Calculated properties

CoCp(CO)2 adsorbed on Al/Co-terminated CoAl(110)
functional: rev-vdW-DF2
remark: the program warned about an electronic state
smallest bond length between Co of the adsorbate and Al of the surface: 2.45 angstrom
shortest Co(adsorbate)–Co(surface) bond length: 2.57 angstrom
smallest bond length between C of the adsorbate and Co of the surface: 1.83 angstrom
length of the longest Co-C bond within the adsorbed species: 2.17 angstrom
largest C-C bond length inside the adsorbate: 1.43 angstrom
adsorbate C–O bond length: 1.20 angstrom